We ran PBE0-D3(BJ)/SMD//B3LYP-D4 with no outer waters on the aqueous equilibrium [Co(H2O)6]²⁺ + C3H4N2 ⇌ [Co(C3H4N2)(H2O)5]²⁺ + H2O (ligand, in any protonation state: imidazole) (remark: the same calculation in ωB97M-V/SMD missed its lab check; the method's mean absolute error on like measurements is 8.8 log units) and found that its log10 of the binding constant at 25 °C is 4.1.

When the aqueous equilibrium [Fe(H2O)6]³⁺ + C6H5O7³⁻ ⇌ [Fe(C6H5O7)(H2O)3] + 3 H2O (ligand, in any protonation state: citrate) is calculated with PBE0-D3(BJ)/SMD//B3LYP-D4 with no outer waters (remark: the same calculation in ωB97M-V/SMD missed its lab check; the method's mean absolute error on like measurements is 8.8 log units), the log10 of the binding constant at 25 °C is 41.7.

When the reaction [CeF(H2O)7]²⁺(aq) + F⁻(aq) ⇌ [CeF2(H2O)6]⁺(aq) + H2O is calculated with r2SCAN-D4/SMD//B3LYP-D4 with no outer waters (remark: the same calculation in ωB97M-V/SMD missed its lab check; the method's mean absolute error on like measurements is 8.8 log units; Ce's f orbital was held fixed, which can move it by several kJ/mol), the log10 of the binding constant at 25 °C is 16.5.

When the reaction [Cu(H2O)4]⁺ + C2H3N3 ⇌ [Cu(C2H3N3)(H2O)2]⁺ + 2 H2O in water (ligand, in any protonation state: 1,2,3-triazole) is calculated with DLPNO-CCSD(T)/CBS//B3LYP-D4 plus ωB97M-V/SMD solvation with no outer waters (remark: the same calculation in ωB97M-V/SMD missed its lab check; the method's mean absolute error on like measurements is 9.5 log units), the log10 of the binding constant at 25 °C is 7.7.

We ran r2SCAN-D4/SMD//B3LYP-D4 with no outer waters on the binding of the CH2N5⁻ anion to [Hg(H2O)6]²⁺ yielding [Hg(CH3N5)(OH)(H2O)2]⁺ + 3 H2O in water (ligand, in any protonation state: 5-aminotetrazolate) (remark: the same calculation in ωB97M-V/SMD missed its lab check; the method's mean absolute error on like measurements is 8.8 log units) and found that its log10 of the binding constant at 25 °C is 17.1.

When the aqueous equilibrium [Fe(H2O)6]³⁺ + C4H4NO2⁻ ⇌ [Fe(C4H5NO2)(OH)(H2O)4]²⁺ + H2O (ligand, in any protonation state: succinimidate) is calculated with ωB97M-V/C-PCM//B3LYP-D4 with no outer waters (remark: the same calculation in ωB97M-V/SMD missed its lab check), the log10 of the binding constant at 25 °C is 29.7.

When the aqueous equilibrium [Ce(H2O)8]³⁺ + C3H2O4²⁻ ⇌ [Ce(C3H2O4)(H2O)8]⁺ (ligand, in any protonation state: malonate) is calculated with PBE0-D3(BJ)/SMD//B3LYP-D4 with 12 explicit outer waters (remark: the same calculation in ωB97M-V/SMD missed its lab check; the method's mean absolute error on like measurements is 2.2 log units), the log10 of the binding constant at 25 °C is 3.1.

We ran LC-ωPBE-D3(BJ)/SMD//B3LYP-D4 with no outer waters on the reaction of [Pd(H2O)4]²⁺ with C2H3N3 in water to give [Pd(C2H3N3)(H2O)3]²⁺ and H2O (ligand, in any protonation state: 1,2,4-triazole) (remark: the same calculation in ωB97M-V/SMD missed its lab check; the method's mean absolute error on like measurements is 8.8 log units) and found that its log10 of the binding constant at 25 °C is 11.5.

When the binding of the C2H4NO2⁻ anion to [Fe(H2O)6]²⁺ yielding [Fe(C2H4NO2)(H2O)4]⁺ + 2 H2O in water (ligand, in any protonation state: glycinate) is calculated with ωB97M-V/SMD//B3LYP-D4 with 12 explicit outer waters (remark: this method missed its lab check; the method's mean absolute error on like measurements is 1.8 log units), the log10 of the binding constant at 25 °C is 4.8 and the standard Gibbs energy of reaction at 25 °C is -27.6 kJ/mol.

We ran PBE0-D3(BJ)/SMD//B3LYP-D4 with no outer waters on C5H7O2⁻ binding to [Ga(H2O)6]³⁺ in water to give [Ga(C5H7O2)(H2O)4]²⁺ with release of 2 H2O (ligand, in any protonation state: acetylacetonate) (remark: the same calculation in ωB97M-V/SMD missed its lab check; the method's mean absolute error on like measurements is 8.8 log units) and found that its log10 of the binding constant at 25 °C is 24.5.

When the aqueous equilibrium [Ce(HO2)(H2O)7]³⁺ + HO2⁻ ⇌ [Ce(HO2)2(H2O)5]²⁺ + 2 H2O (ligand, in any protonation state: peroxide) is calculated with PBE0-D3(BJ)/SMD//B3LYP-D4 with 12 explicit outer waters (remark: the same calculation in ωB97M-V/SMD missed its lab check; the method's mean absolute error on like measurements is 2.2 log units), the log10 of the binding constant at 25 °C is 13.6.

When the aqueous equilibrium [CdCl3(H2O)3]⁻ + Cl⁻ ⇌ [CdCl4]²⁻ + 3 H2O is calculated with DLPNO-CCSD(T)/CBS//B3LYP-D4 plus ωB97M-V/SMD solvation with no outer waters (remark: the same calculation in ωB97M-V/SMD missed its lab check; the method's mean absolute error on like measurements is 9.5 log units), the log10 of the binding constant at 25 °C is 12.4.

We ran ωB97M-V/SMD//B3LYP-D4 with 12 explicit outer waters plus a DLPNO-CCSD(T) correction found without them on the conversion of [Pb(NH3)(H2O)5]²⁺ to [Pb(NH3)2(H2O)2]²⁺ in water with uptake of one NH3 and loss of 3 H2O (remark: the same calculation in ωB97M-V/SMD missed its lab check; the method's mean absolute error on like measurements is 2.3 log units) and found that its log10 of the binding constant at 25 °C is 2.6.

We ran r2SCAN-D4/SMD//B3LYP-D4 with 12 explicit outer waters on the aqueous equilibrium [Cu(H2O)4]⁺ + C3H6NO2⁻ ⇌ [Cu(C3H6NO2)(H2O)] + 3 H2O (ligand, in any protonation state: β-alaninate) (remark: the same calculation in ωB97M-V/SMD missed its lab check; the method's mean absolute error on like measurements is 1.9 log units) and found that its log10 of the binding constant at 25 °C is 7.4.

When the reaction [Cu(H2O)6]²⁺(aq) + F⁻(aq) ⇌ [CuF(H2O)5]⁺(aq) + H2O is calculated with r2SCAN-D4/SMD//B3LYP-D4 with 12 explicit outer waters (remark: the same calculation in ωB97M-V/SMD missed its lab check; the method's mean absolute error on like measurements is 1.9 log units), the log10 of the binding constant at 25 °C is 2.8.

When the aqueous equilibrium [Fe(H2O)6]³⁺ + C6H4O2²⁻ ⇌ [Fe(C6H4O2)(H2O)4]⁺ + 2 H2O (ligand, in any protonation state: catecholate) is calculated with LC-ωPBE-D3(BJ)/SMD//B3LYP-D4 with no outer waters (remark: the same calculation in ωB97M-V/SMD missed its lab check; the method's mean absolute error on like measurements is 8.8 log units; a ligand is largely a radical, so the oxidation state is only formal), the log10 of the binding constant at 25 °C is 55.9.

When the solution-phase equilibrium C3H3N2⁻ + [Mn(H2O)6]²⁺ ⇌ [Mn(C3H4N2)(OH)(H2O)4]⁺ + H2O (solvent: water) (ligand, in any protonation state: pyrazole) is calculated with PBE0-D3(BJ)/SMD//B3LYP-D4 with no outer waters (remark: the same calculation in ωB97M-V/SMD missed its lab check; the method's mean absolute error on like measurements is 8.8 log units), the log10 of the binding constant at 25 °C is 11.7.

We ran PBE0-D3(BJ)/SMD//B3LYP-D4 with 12 explicit outer waters on the ligand exchange [Co(H2O)6]²⁺ + H2P2O7²⁻ ⇄ [Co(H2P2O7)(H2O)4]⁰ + 2 H2O in aqueous medium (ligand, in any protonation state: pyrophosphate) (remark: the same calculation in ωB97M-V/SMD missed its lab check; the method's mean absolute error on like measurements is 2.2 log units) and found that its log10 of the binding constant at 25 °C is 3.3.

We ran r2SCAN-D4/SMD//B3LYP-D4 with 12 explicit outer waters on the anation of aqueous [GeF4(H2O)2] by F⁻ to give [GeF5(H2O)]⁻ and H2O (remark: the same calculation in ωB97M-V/SMD missed its lab check; the method's mean absolute error on like measurements is 1.9 log units) and found that its log10 of the binding constant at 25 °C is 0.3.

We ran ωB97M-V/SMD//B3LYP-D4 with 12 explicit outer waters on the solution-phase equilibrium C2H3O2⁻ + [Co(H2O)6]²⁺ ⇌ [Co(C2H3O2)(H2O)5]⁺ + H2O (solvent: water) (ligand, in any protonation state: acetate) (remark: this method missed its lab check; the method's mean absolute error on like measurements is 1.8 log units) and found that its log10 of the binding constant at 25 °C is 2.6 and its standard Gibbs energy of reaction at 25 °C is -14.9 kJ/mol.

When the ligand exchange reaction [In(H2O)6]³⁺ + C3H3N2⁻ → [In(C3H4N2)(OH)(H2O)4]²⁺ + H2O in water (ligand, in any protonation state: pyrazole) is calculated with DLPNO-CCSD(T)/CBS//B3LYP-D4 plus ωB97M-V/SMD solvation with no outer waters (remark: the same calculation in ωB97M-V/SMD missed its lab check; the method's mean absolute error on like measurements is 9.5 log units), the log10 of the binding constant at 25 °C is 24.1.

When the ligand exchange [Zn(H2O)6]²⁺ + C2H2O2S²⁻ ⇄ [Zn(C2H2O2S)(H2O)4]⁰ + 2 H2O in aqueous medium (ligand, in any protonation state: thioglycolate) is calculated with ωB97M-V/SMD//B3LYP-D4 with 12 explicit outer waters (remark: this method missed its lab check; the method's mean absolute error on like measurements is 1.8 log units), the log10 of the binding constant at 25 °C is 9.8 and the standard Gibbs energy of reaction at 25 °C is -56.1 kJ/mol.

When the aqueous equilibrium [Ru(H2O)6]²⁺ + NH2OH ⇌ [Ru(NH2OH)(H2O)5]²⁺ + H2O (ligand, in any protonation state: hydroxylamine) is calculated with ωB97M-V/SMD//B3LYP-D4 with no outer waters (remark: this method missed its lab check; the method's mean absolute error on like measurements is 8.1 log units), the log10 of the binding constant at 25 °C is 9.1 and the standard Gibbs energy of reaction at 25 °C is -52.2 kJ/mol.

When the binding of the C2H3O3⁻ anion to [Ni(H2O)6]²⁺ yielding [Ni(C2H3O3)(H2O)4]⁺ + 2 H2O in water (ligand, in any protonation state: glycolate) is calculated with ωB97M-V/SMD//B3LYP-D4 with no outer waters (remark: this method missed its lab check; the method's mean absolute error on like measurements is 8.1 log units), the log10 of the binding constant at 25 °C is 7.2 and the standard Gibbs energy of reaction at 25 °C is -41.1 kJ/mol.